Simulation summary

Q: What does LDA give for PdRuSi (space group F$\bar{4}$3m, #216)?
A: The volume is 14.4 Å³ per atom.

Q: What does PET-MAD-S 1.6 (machine-learned potential) give for LaAgTe (space group P4/nmm) (+1.5% uniaxial strain along [100])?
A: The volume is 30.2 Å³ per atom.

Q: What does HSE06 give for MoNb$_7$W$_4$ (space group I4/mmm, #139)?
A: The volume is 16.8 Å³ per atom.

Task: estimate the MACE-MPA-0 (machine-learned potential) result for ordered Mg$_{0.75}$Cd$_{0.125}$Zn$_{0.125}$S (space group P4/mmm, #123).
Answer: volume 18.1 Å³ per atom

Q: What does PET-OMat-S (machine-learned potential) give for CdZn$_2$Se$_3$ (space group Cmc2$_1$, #36)?
A: The volume is 25.5 Å³ per atom.

Task: estimate the OFR2 result for Au$_2$Pd$_3$Zr (space group Cmmm, #65) ((001) in-plane biaxial strain of +1%).
Answer: volume 16.4 Å³ per atom

Task: estimate the LDA result for GaNi$_2$Y$_2$ (space group Immm, #71) ((001) in-plane biaxial strain of -0.75%).
Answer: volume 17.0 Å³ per atom

Task: estimate the PBEsol result for Ta3W6NbCo2 (space group Immm).
Answer: volume 15.4 Å³ per atom